Computed values

[DD-RSH-CAM] alpha-quartz GeO2, interstitial Ni (remark: a lower state may be missing; a charge may not be stable; this method missed its lab check): lowest value of q among the stable charge states = -1 e
[TASK on r2SCAN geometries] substitutionally Mo-doped MgZnO2 (Pmc21, 6.25% of Zn sites, 1.3×10²¹ cm⁻³), ordered alloy, periodic array of neutral dopants, at the undoped r2SCAN lattice, site symmetry 1, no spin-orbit coupling (remark: not checked against measurements; another form is close in energy, and other methods may prefer it): folding-corrected conduction band slope dE/dk relative to the undoped band's, at the energy one electron per dopant would fill up to = 0.93, spectral weight retained by the unfolded CB at the energy that one electron per dopant would fill it to = 89 %, Mo-projected weight of the conduction band at the EF expected for one electron per dopant = 8.9 %, projected weight of the undoped conduction band on the atom to be replaced, at the level one electron per dopant would reach = 2.1 %
[RPBE on r2SCAN geometries] hydroxylated m-HfO2(001), 7.6 OH nm⁻² in bridging sites, one impact of a neutral 25 eV Ar atom, incident along the normal, aimed at a point 0.1 Å from the highest Hf atom, on a line that passes 1.83 Å from O at the top and 1.78 Å from O 0.3 Å below the top, slab at 0 K (remark: not checked against measurements; one trajectory, not a mean; too near zero to tell its sign): permanent energy change of the relaxed substrate and any sputtered or scattered species at rest, referenced to the unbombarded substrate and free projectile = -0.08 eV
[rev-vdW-DF2] AlCl2F on Al/Ir-terminated IrAl(110) with 11.7 preadsorbed F atoms/nm², slab area 1.02 × 10⁻¹⁴ cm² per cell (remark: this method missed its lab check on clean surfaces; the surface itself rearranges; an adsorbed state may be short-lived; the layer has a lower arrangement that the search missed; may include a further rebuilding of the surface): ΔE_ads (negative for stable adsorption) = -1.62 eV